Simulation summary

BSE on r2SCAN gives monoclinic Li2CO3 a linear dichroism in C K-edge XAS of 26.90 Mb and a BSE core-exciton binding energy of the first C K-edge peak of 6.6 eV.
BSE on r2SCAN gives Ho2O2(CN2) (P-3m1) a linear dichroism in C K-edge XAS of 21.40 Mb and a BSE core-exciton binding energy of the first C K-edge peak of 3.1 eV.
BSE on r2SCAN gives C2Cl4F2 (C2/m) a linear dichroism in C K-edge XAS of 21.20 Mb and a BSE core-exciton binding energy of the first C K-edge peak of 4.6 eV.
BSE on r2SCAN gives K2PtC2 (potassium platinum carbide) (P-3m1) a linear dichroism in C K-edge XAS of 4.30 Mb and a BSE core-exciton binding energy of the first C K-edge peak of 0.6 eV.
BSE on r2SCAN gives CCl2F2 (Fdd2) a linear dichroism in C K-edge XAS of 21.30 Mb and a BSE core-exciton binding energy of the first C K-edge peak of 5.2 eV.
BSE on r2SCAN gives C6O2F4 (P21/c) a linear dichroism in C K-edge XAS of 9.40 Mb and a BSE core-exciton binding energy of the first C K-edge peak of 3.9 eV.
BSE on r2SCAN gives La(CN2)F (Cmcm) a linear dichroism in C K-edge XAS of 16.60 Mb and a BSE core-exciton binding energy of the first C K-edge peak of 2.1 eV.
BSE on r2SCAN gives Cs2Sr(CO3)2 (R-3m) a linear dichroism in C K-edge XAS of 26.00 Mb and a BSE core-exciton binding energy of the first C K-edge peak of 5.6 eV.
BSE on r2SCAN predicts that Na2Mg(CO3)2 (R-3) has a linear dichroism in C K-edge XAS of 26.50 Mb and a BSE core-exciton binding energy of the first C K-edge peak of 6.1 eV.
BSE on r2SCAN predicts that RbSr(CO3)F (P-6m2) has a linear dichroism in C K-edge XAS of 26.50 Mb and a BSE core-exciton binding energy of the first C K-edge peak of 5.5 eV.
BSE on r2SCAN predicts that CSe2 (Cmce) has a linear dichroism in C K-edge XAS of 9.90 Mb and a BSE core-exciton binding energy of the first C K-edge peak of 3.1 eV.